We ran r²SCAN on molybdenum [Im-3m] (sheared along [001] on (110), cell otherwise free to relax) and found that its change in volume when sheared to 21% strain is 1.9 %, its change in volume when sheared to 24.5% strain is 2.4 %, its change in volume when sheared to 28% strain is 3.0 %, its change in volume when sheared to 31.5% strain is 3.6 %, its change in volume when sheared to 35% strain is 4.1 % and its change in volume when sheared to 38.5% strain is 4.6 %. When the gas-phase dissociative electron attachment e⁻ + Ru(acac)2(CO)2 → Ru(acac)2(CO)⁻ + CO (acac: acetylacetonato) is calculated with ωB97M-V//ωB97X-D3(BJ) (remark: not checked against measurements), the thermochemical reaction threshold ΔE(0 K) is 0.53 eV.